We ran rVV10 on GaAsP₂S₆ in No. 146 and found that its hole mass (harmonic mean over directions) is 0.944 m_e.

When cadmium metastannate in No. 155 ((112̄0) plane strained biaxially by +0.8%) is calculated with GGA-PBEsol (remark: doubtful), the hole mass (harmonic mean over directions) is 1.597 m_e.

We ran r²SCAN on BaPbZr₂O₆ in No. 25 ((001) plane strained biaxially by +3%) (remark: doubtful) and found that its hole mass (harmonic mean over directions) is 1.688 m_e and its energy relative to the unstrained cell is 21.91 meV/atom.

We ran optB88-vdW on GeSi₃C₃Sn in No. 5 (remark: doubtful: the k-points may have missed a band edge, or a crossing of bands) and found that its hole mass (harmonic mean over directions) is 0.569 m_e.

We ran SCAN on BaAl₂TiO₆ in No. 123 (using the SrAl₂TiO₆ cell parameters) and found that its hole mass (harmonic mean over directions) is 1.734 m_e.

We ran PW91 on monoclinic HfO2 in P21/c (+2% biaxial strain in the (001) plane, other dimensions held) and found that its hole mass (harmonic mean over directions) is 2.286 m_e, its energy relative to the unstrained cell is 14.50 meV/atom and its mean in-plane stress, positive in tension is 9.350 GPa.

We ran PW91 on ordered Ga₀.₅Al₀.₅N in No. 31 ((100) plane strained biaxially by -1.5%) and found that its hole mass (harmonic mean over directions) is 0.630 m_e.

When ScNbO4 in P-4m2 is calculated with r²SCAN, the hole mass (harmonic mean over directions) is 1.300 m_e.

We ran GGA-PBEsol on LiCuIn₂Se₄ in No. 82 (-1.5% (001) biaxial strain, out-of-plane dimension fixed) and found that its hole mass (harmonic mean over directions) is 0.213 m_e, its energy relative to the unstrained cell is 4.086 meV/atom and its mean in-plane stress, positive in tension is -1.592 GPa.

When beryllium monoxide in No. 136 is calculated with RPBE, the hole mass (harmonic mean over directions) is 1.251 m_e.

We ran LAK on LaBi₂FeO₆ in No. 146 (under an applied pressure of 10 GPa) (remark: doubtful) and found that its hole mass (harmonic mean over directions) is 2.104 m_e.

When ordered GaSe₀.₅S₀.₅ in No. 187 (+2% [11̄00] uniaxial strain, lateral dimensions fixed) is calculated with PBE+D3(BJ), the hole mass (harmonic mean over directions) is 0.275 m_e, the energy relative to the unstrained cell is 2.513 meV/atom and the uniaxial stress, positive in tension is 1.923 GPa.

When BaAl₂HfO₆ in No. 155 (under an applied pressure of 12 GPa) is calculated with GGA-PBE, the hole mass (harmonic mean over directions) is 1.047 m_e.

We ran GGA-PBEsol on InScAl2N4 in P3m1 and found that its hole mass (harmonic mean over directions) is 0.799 m_e.

When ordered GaSe₀.₂₅S₀.₇₅ in No. 156 ((0001) plane strained biaxially by +0.75%) is calculated with PBE+D3(BJ), the hole mass (harmonic mean over directions) is 0.331 m_e, the energy relative to the unstrained cell is 0.793 meV/atom and the mean in-plane stress, positive in tension is 0.906 GPa.

We ran GGA-PBEsol on GaAl₂N₃ in No. 156 (under uniaxial strain of +2% in the [0001] direction) (remark: doubtful) and found that its hole mass (harmonic mean over directions) is 0.559 m_e.